| Compound | Space group | Case | Theory | Result |
|---|---|---|---|---|
| LaCr₄Se₈ | R3̄m | Mn dopant on a Cr site (MnCr) (site 2 of 2), 1 out of 8 | DFT (r2SCAN) | mean density of states in a window of roughly ±0.4 eV centred on EF 0.255 states/eV per atom; spin polarization around the Fermi energy 77.94 %; M_tot per cell 23.05 μ_B; maximum spin magnetic moment on a single atom 3.414 μ_B |
| BaZnAl2 | R-3m | - | DFT-PBEsol | elastic tensor component C13 22.92 GPa; elastic tensor component C33 64.01 GPa; elastic tensor component C44 28.36 GPa; Poisson's ratio from the Hill-averaged bulk and shear moduli 0.237; longitudinal wave velocity of the polycrystalline aggregate 4.319 km s⁻¹; polycrystalline shear wave velocity 2.536 km s⁻¹ |